{"formula": "Ca2Ir3O9", "sg": "No. 204", "xc": "r2SCAN", "Ir quadrupolar coupling constant CQ (absolute value) [MHz]": 271, "highest NQR transition frequency for Ir [MHz]": 138}
{"formula": "RbEu2Cl6", "sg": "No. 162", "xc": "r²SCAN+rVV10", "Cl quadrupolar coupling constant CQ (absolute value) [MHz]": 4.93, "highest NQR transition frequency for Cl [MHz]": 2.50}
{"formula": "Cs2CuHgBr5", "sg": "Cmc21", "xc": "r²SCAN+rVV10", "Hg quadrupolar coupling constant CQ (absolute value) [MHz]": 186, "highest NQR transition frequency for Hg [MHz]": 95.9}
{"formula": "NbMoRhIr", "sg": "No. 47", "xc": "r2SCAN", "Ir quadrupolar coupling constant CQ (absolute value) [MHz]": 44.4, "highest NQR transition frequency for Ir [MHz]": 23.2}
{"formula": "La2CuAu", "sg": "No. 38", "xc": "r2SCAN", "Au quadrupolar coupling constant CQ (absolute value) [MHz]": 327, "highest NQR transition frequency for Au [MHz]": 164}
{"formula": "Y2CuAu", "sg": "No. 11", "xc": "r2SCAN", "Au quadrupolar coupling constant CQ (absolute value) [MHz]": 276, "highest NQR transition frequency for Au [MHz]": 148}
{"formula": "Ba2PdPt4In3", "sg": "P-4m2", "xc": "r2SCAN", "Pd quadrupolar coupling constant CQ (absolute value) [MHz]": 13.4, "highest NQR transition frequency for Pd [MHz]": 4.02}
{"formula": "SrEuAu2Sb2", "sg": "No. 164", "xc": "r²SCAN+rVV10", "Eu quadrupolar coupling constant CQ (absolute value) [MHz]": 15.8, "highest NQR transition frequency for Eu [MHz]": 4.75, "Au-site Vzz [×10²¹ V/m²]": 36.8, "electric field gradient asymmetry η at the gold nucleus": 0.00, "Au quadrupolar coupling constant CQ (absolute value) [MHz]": 486, "highest NQR transition frequency for Au [MHz]": 243}
{"formula": "RbOsO3", "sg": "No. 194", "xc": "r2SCAN", "Os quadrupolar coupling constant CQ (absolute value) [MHz]": 261, "highest NQR transition frequency for Os [MHz]": 131}
{"formula": "Li2Hg2IrO6", "sg": "No. 12", "xc": "r2SCAN", "Hg quadrupolar coupling constant CQ (absolute value) [MHz]": 618, "highest NQR transition frequency for Hg [MHz]": 310, "Ir-site Vzz [×10²¹ V/m²]": 28.2, "electric field gradient asymmetry η at the iridium nucleus": 0.34, "Ir quadrupolar coupling constant CQ (absolute value) [MHz]": 557, "highest NQR transition frequency for Ir [MHz]": 284}
{"formula": "Ca3HgBr8", "sg": "No. 166", "xc": "r²SCAN+rVV10", "Hg quadrupolar coupling constant CQ (absolute value) [MHz]": 23.9, "highest NQR transition frequency for Hg [MHz]": 12.0}
{"formula": "Ti2IrPtCu2In2", "sg": "No. 115", "xc": "r2SCAN", "Ir quadrupolar coupling constant CQ (absolute value) [MHz]": 21.4, "highest NQR transition frequency for Ir [MHz]": 10.7, "Pt-site Vzz [×10²¹ V/m²]": -1.08, "electric field gradient asymmetry η at the platinum nucleus": 0.00}
{"formula": "Ca2AuZnSn2", "sg": "No. 187", "xc": "r2SCAN", "Au quadrupolar coupling constant CQ (absolute value) [MHz]": 420, "highest NQR transition frequency for Au [MHz]": 210}
{"formula": "La5Zn2Al", "sg": "I4/mcm", "xc": "r2SCAN", "Al quadrupolar coupling constant CQ (absolute value) [MHz]": 0.270, "highest NQR transition frequency for Al [MHz]": 0.081}
{"formula": "Zr3IrPt2Al3", "sg": "No. 189", "xc": "r2SCAN", "Ir quadrupolar coupling constant CQ (absolute value) [MHz]": 269, "highest NQR transition frequency for Ir [MHz]": 134, "Pt-site Vzz [×10²¹ V/m²]": -13.5, "electric field gradient asymmetry η at the platinum nucleus": 0.00}
{"formula": "Y8RuAu2", "sg": "No. 12", "xc": "r2SCAN", "Au quadrupolar coupling constant CQ (absolute value) [MHz]": 272, "highest NQR transition frequency for Au [MHz]": 141}
{"formula": "Na2CuAuBr6", "sg": "No. 1", "xc": "r²SCAN+rVV10", "Au quadrupolar coupling constant CQ (absolute value) [MHz]": 35.9, "highest NQR transition frequency for Au [MHz]": 19.8}
{"formula": "Y4SiSb2", "sg": "No. 122", "xc": "r²SCAN+rVV10", "Sb quadrupolar coupling constant CQ (absolute value) [MHz]": 112, "highest NQR transition frequency for Sb [MHz]": 30.5}
{"formula": "La2IrPd3Al4", "sg": "P-4m2", "xc": "r2SCAN", "Ir quadrupolar coupling constant CQ (absolute value) [MHz]": 139, "highest NQR transition frequency for Ir [MHz]": 69.4}
{"formula": "SrIrO3", "sg": "No. 15", "xc": "r2SCAN", "Ir quadrupolar coupling constant CQ (absolute value) [MHz]": 142, "highest NQR transition frequency for Ir [MHz]": 71.4}
{"formula": "EuIr4In2Ge4", "sg": "I-42m", "xc": "r2SCAN", "Ir quadrupolar coupling constant CQ (absolute value) [MHz]": 310, "highest NQR transition frequency for Ir [MHz]": 156}
{"formula": "Ba2HgF8", "sg": "No. 71", "xc": "r2SCAN", "Hg quadrupolar coupling constant CQ (absolute value) [MHz]": 100, "highest NQR transition frequency for Hg [MHz]": 50.5}
{"formula": "Co2AuTa4Se12", "sg": "C2/m", "xc": "r²SCAN+rVV10", "Au quadrupolar coupling constant CQ (absolute value) [MHz]": 199, "highest NQR transition frequency for Au [MHz]": 99.5}
{"formula": "Cs2Au2P2S6", "sg": "No. 12", "xc": "r²SCAN+rVV10", "Au quadrupolar coupling constant CQ (absolute value) [MHz]": 714, "highest NQR transition frequency for Au [MHz]": 357}